Computed values

crystal & symmetry & system & theory & remark & result \\
\hline
magnesium gallium antimonide (Mg$_6$GaSb) & #25 & silicon-on-antimony substitution, 1-in-4 replacement & DFT-PBE & - & DOS within ~0.4 eV of E$_F$ 0.422 states/eV per atom \\
Ag & #166 & - & DFT-PBEsol & - & DOS within ~0.2 eV of E$_F$ 0.274 states/eV per atom; average Fermi velocity 13.20 10⁵ m/s \\
ordered Cd$_{0.5}$Mg$_{0.5}$S$_{0.5}$Se$_{0.5}$(11-20) surface & #156 & 6.3 Å thin film & DFT-PBEsol & - & surface energy per unit area 0.45 J m⁻² \\
WTaS$_3$Se & #156 & phosphorus-on-selenium substitution (next to 3 W), 1-in-6 replacement & r²SCAN+D3(BJ) & - & DOS within ~0.4 eV of E$_F$ 0.416 states/eV per atom \\
CuBiOTe & P4/nmm & (100) surface, 8.0 Å film & DFT-PBEsol & - & valence band maximum below the vacuum level 3.81 eV \\
ordered Hf$_{0.5}$Ti$_{0.5}$Si$_2$(0 0 1) surface & #12 & 6.4 Å thin film & DFT (LDA) & - & DOS within ~0.2 eV of E$_F$ 0.405 states/eV per atom \\
ordered Zr$_{0.5}$Ti$_{0.5}$O$_2$(0 1 0) surface & #18 & 5.1 Å thin film & DFT-r2SCAN & - & valence band maximum below the vacuum level 7.03 eV \\
potassium iron selenide (KFeSe$_2$) & #15 & (0 0 1) surface plane, 10.4 Å thin film & DFT (LDA) & not the ground state & DOS within ~0.2 eV of E$_F$ 0.732 states/eV per atom; spin polarization around the Fermi energy -37.47 %; maximum local spin moment 2.328 μB \\